{"compound": "Sr₂FeIrO₆ (211)", "space_group": "P1̄", "method": "DFT-r2SCAN", "surface formation energy [J m⁻²]": 1.3}
{"compound": "PrAg₃Te₃", "space_group": "R3̄", "method": "DFT-r2SCAN", "remark": "4f moments left out", "magnetic moment per atom [μB per atom]": 0.0}
{"compound": "Sc₁₁Ge₁₀", "space_group": "I4/mmm", "method": "r²SCAN+rVV10", "density [g/cm3]": 5.06, "decomposition energy ΔEd (compound minus competing phases) [meV atom⁻¹]": 16, "E_coh [eV per atom]": 5.06, "density of states at the Fermi level [per eV per atom]": 0.52}
{"compound": "KNaSe", "space_group": "Pnma", "method": "DFT-HSE06", "theoretical energy band gap [eV]": 3.1}
{"compound": "Hf₄GaN₂ (130)", "space_group": "Cmcm", "method": "DFT-r2SCAN", "remark": "on (130), next to Ga and Hf", "r2SCAN dissociative adsorption energy of H₂ (adjacent fragments) [eV]": -1.86}
{"compound": "Mo5B3", "space_group": "I4/mcm", "method": "DFT-r2SCAN", "theoretical energy band gap [eV]": 0.0}
{"compound": "Zn₃BeS₄", "space_group": "R3m", "system": "H in an interstitial position", "method": "r²SCAN, against HSE06's band edges", "donor level below the CBM [eV]": 2.10, "deepest defect level measured from the nearest band edge [eV]": 1.72, "defect acceptor level above the valence band edge [eV]": 1.72, "formation energy of interstitial H⁺ with the Fermi level at the valence band maximum [eV]": 0.47}
{"compound": "DyFe₂Al", "space_group": "P3̄m1", "method": "DFT-r2SCAN", "remark": "4f moments left out", "magnetic moment per atom [μB per atom]": 1.1}
{"compound": "chalcopyrite ZnGeP2", "space_group": "I-42d", "system": "(110) surface", "method": "r²SCAN+rVV10", "E_vac − E_CBM (semilocal DFT) [eV]": 4.03, "semilocal ionization energy [eV]": 5.42, "lab value": "ZnGeP2 (I-42d): electron affinity 3.58 eV"}
{"compound": "rock-salt YS", "space_group": "Fm-3m", "system": "no spin", "method": "DFT-r2SCAN", "formation enthalpy [eV per atom]": -2.3}
{"compound": "TlAs", "space_group": "P4/nmm", "method": "r²SCAN+rVV10", "formation enthalpy [eV per atom]": 0.3}
{"compound": "KPrCdTe₃", "space_group": "Cmcm", "method": "DFT-HSE06", "remark": "4f levels left out", "theoretical smallest direct gap [eV]": 2.17}